Ni25Si9 (space group P-3), interstitial carbon by r²SCAN -> binding energy for single-C insertion -1.79 eV, excess volume of the cell with one added C atom over the pristine cell 5.8 Å^3, net spin moment change of the simulation cell after inserting one carbon atom 0.00 Bohr magnetons
Zr3C2N (space group P-3m1), carbon self-interstitial by r²SCAN -> binding energy for single-C insertion -4.11 eV, excess volume of the cell with one added C atom over the pristine cell 11.8 Å^3, net spin moment change of the simulation cell after inserting one carbon atom 0.00 Bohr magnetons
TaPd6Cd (space group P4/mmm), interstitial carbon by r²SCAN -> binding energy for single-C insertion -1.52 eV, excess volume of the cell with one added C atom over the pristine cell 7.8 Å^3, net spin moment change of the simulation cell after inserting one carbon atom 0.00 Bohr magnetons
GaGe2Sb (space group I-42d), interstitial C by r2SCAN+rVV10 -> binding energy for single-C insertion -3.90 eV, excess volume of the cell with one added C atom over the pristine cell 17.4 Å^3, net spin moment change of the simulation cell after inserting one carbon atom 0.00 Bohr magnetons
Lu2W3O12 (space group Pbcn), interstitial carbon by r²SCAN -> binding energy for single-C insertion -4.37 eV, excess volume of the cell with one added C atom over the pristine cell 4.8 Å^3, net spin moment change of the simulation cell after inserting one carbon atom 0.00 Bohr magnetons
ordered Zr0.5Ti2.5N2 (space group C2/m), interstitial carbon by revTPSS -> binding energy for single-C insertion 2.20 eV, excess volume of the cell with one added C atom over the pristine cell 2.6 Å^3, net spin moment change of the simulation cell after inserting one carbon atom 0.00 Bohr magnetons
Ni13Pd2 (space group P-1), interstitial carbon by r²SCAN -> binding energy for single-C insertion -0.62 eV, excess volume of the cell with one added C atom over the pristine cell 4.6 Å^3, net spin moment change of the simulation cell after inserting one carbon atom -2.84 Bohr magnetons
YAl3N4 (space group Cm), interstitial carbon by r²SCAN -> binding energy for single-C insertion -3.26 eV, excess volume of the cell with one added C atom over the pristine cell 10.2 Å^3, net spin moment change of the simulation cell after inserting one carbon atom 2 Bohr magnetons